DFT results

Calculations on Mg₂Pd₈As [Immm] with r2SCAN yield an average volume per atom of 15.6 Å^3/atom.
With r2SCAN, we obtain for Mg6RhIr [Pmm2] an average net Bader charge per Mg atom of 1.48 e, an average net Bader charge per Rh atom of -4.19 e and an average net Bader charge per Ir atom of -4.68 e.
With r2SCAN, we obtain for Ca₂MgSn₅ [Pbam] a real part of the dielectric function at 633 nm of -25 and an imaginary dielectric function ε2(633 nm) of 18.
Calculations on V₃MoRu₂ [P4/mmm] with r2SCAN yield an interband ε2 at 3 eV of 34 and an interband ε2 at 5 eV of 13.
Calculations on C6H2O2F4 [P21/c] with r²SCAN+rVV10 yield a splitting of the top two valence bands of 0.00 eV.
With r2SCAN, we obtain for NiCuAu₂ [Cmmm] an average volume per atom of 14.2 Å^3/atom.
Calculations on Ta₈Nb₃ [C2/m] with r2SCAN yield a number of electrons in occupied 5d states per Ta atom of 4.0, a Ta 5d-band center vs. EF (occupied states) of -1.69 eV, a number of electrons in occupied 4d states per Nb atom of 4.4 and a Nb 4d-band center vs. EF (occupied states) of -1.68 eV.
Calculations on Sr₂AuZn₇ [P4̄m2] with r2SCAN yield a DOS(EF) of 0.51 per eV per atom.